crystal; symmetry; case; functional; remark; result
cubic TaCsN2; Fd-3m; cell parameters taken from CsVN2; HSE06; without LO-TO splitting; highest phonon wavenumber at q = 0 (without LO–TO splitting) 1494 cm^-1
tetragonal Ag2InAu2Sb; P-4m2; -; vdW-DF-cx; doubtful: it includes the strain energy of another functional's geometry; enthalpy of formation 0.0 eV/atom
PbCd2SeTe2; Cm; +1.5% uniaxial strain along [010]; PBEsol; -; "total energy per atom referenced to zero strain 0.713 meV atom⁻¹; axial stress under uniaxial loading (tensile positive) 0.431 GPa"
orthorhombic Al3GaSbAs3; Pmm2; -; r2SCAN+D4; -; enthalpy of formation -0.5 eV/atom
tetragonal ScAgS2; P-4m2; -; MACE-MPA-0+D3(BJ) (machine-learned potential); -; enthalpy of formation -1.1 eV/atom
CdMgSSe; P-4m2; -; PBEsol; -; bulk modulus B_0 54 GPa
trigonal Bi2Sr2Ba; P-3m1; -; r2SCAN; -; enthalpy of formation -1.1 eV/atom
tetragonal ZnCoRhTa; I-4m2; -; r2SCAN-L; -; "electronic density of states near the Fermi level (within about 0.2 eV) 0.373 states/eV per atom; mean Fermi speed 5.126 10⁵ m/s"
orthorhombic AlGa3N2P2; Cmm2; -; mBJ; -; average electron effective mass 0.20 m0
orthorhombic Ca2SrSSe2; Immm; -3.6% biaxial strain in (001), no Poisson relaxation; LDA; -; calculated VBM–CBM gap 1.6 eV
monoclinic V2MgS6; C2/m; +3% biaxial strain in (001), no Poisson relaxation; LDA; -; calculated minimum direct energy gap 0.650 eV
monoclinic Zn2HgMgTe4; Cm; -; r2SCAN; -; hole effective mass (harmonic mean over directions) 0.236 m0